Computed values

Compound, Symmetry, System, measured, Theory, Valence band maximum below the vacuum level [eV]
tetragonal HgBeS2(101) surface, No. 122, "terminated by a half layer of S over Hg, from the bulk band edges", -, DFT-r2SCAN, 6.55
beta-Mn2V2O7(110) surface, No. 12, "terminated by O over O and Mn, from the bulk band edges", "Mn2V2O7 (phase not stated): ionisation energy 5.5 eV (film, n-type, undoped, UPS)", r2SCAN+U, 6.15
TcP3, Pnma, "(201) surface, ending in P over P, P and P, from the bulk band edges", -, DFT-HSE06, 5.70
orthorhombic BaCu(PO4)F(100) surface, No. 19, "terminated by O over O, from the bulk band edges", -, DFT-HSE06, 7.78
AgAlTeSe, I212121, "(101) surface, ending in Te over Al, from the bulk band edges", -, DFT-HSE06, 6.09
YAlCO, P63mc, "(10-10) surface, ending in half a plane of Al2O2 over YC, from the bulk band edges", -, DFT-HSE06, 4.01
orthorhombic Ca2SiO3(OH)2(100) surface, No. 61, "terminated by H over O, O (out of SiO), Si (out of SiO), Ca, O, OH and O, from the bulk band edges", -, DFT-r2SCAN, 6.22
triclinic Tl3B3S10(112) surface, No. 2, "terminated by 2 S over 2 S and S, from the bulk band edges", -, DFT-r2SCAN, 5.63